(110)-oriented CsCl-type CaPd surface [#221], slab thickness = 14.7 Å by r2SCAN+D3(BJ)-ATM => E_surf 0.95 J/m²
(110)-oriented K₂NiO₂ surface [#139], slab thickness = 11.1 Å by r2SCAN+rVV10 => E_surf 0.32 J/m²
Sc2Ni2Zn [Immm], (010) surface, 7.7 Å film by DFT-HSE06 (remark: doubtful: it includes the strain energy of another functional's geometry) => E_surf 1.76 J/m²
(11-20)-oriented RhPt₂Zn surface [#166], slab thickness = 9.6 Å by vdW-DF-cx (remark: doubtful: it includes the strain energy of another functional's geometry) => E_surf 2.52 J/m²
(100)-oriented U₂Ni₂Sn surface [#127], slab thickness = 13.3 Å by DFT (LDA) (remark: doubtful: it includes the strain energy of another functional's geometry) => E_surf 1.92 J/m²
(10-10)-oriented Ni₅Al surface [#189], slab thickness = 7.4 Å by DFT-r2SCAN => E_surf 2.55 J/m²
(10-11)-oriented FeNi₆ surface [#148], slab thickness = 12.3 Å by MACE-MPA-0 (machine-learned potential) => E_surf 2.68 J/m²
(10-10)-oriented BaV₂CoO₈ surface [#147], slab thickness = 13.4 Å by r2SCAN+rVV10 (remark: doubtful: the cells may be in different spin or electronic states, so their differences needn't come from the stated change) => E_surf 0.28 J/m²
(11-20)-oriented SrCuO₆I surface [#149], slab thickness = 10.3 Å by r2SCAN+D4 (remark: doubtful: it includes the strain energy of another functional's geometry) => E_surf 1.32 J/m²
(101)-oriented TaNb₉ surface [#123], slab thickness = 12.8 Å by MACE-MPA-0 (machine-learned potential) => E_surf 2.26 J/m²
(010)-oriented Ba₂In₂Bi₂P surface [#12], slab thickness = 8.6 Å by HISS (remark: doubtful: it includes the strain energy of another functional's geometry) => E_surf 0.41 J/m²
(11-20)-oriented Au₂SnBi surface [#187], slab thickness = 8.9 Å by PET-OMAD-S (machine-learned potential) => E_surf 0.64 J/m²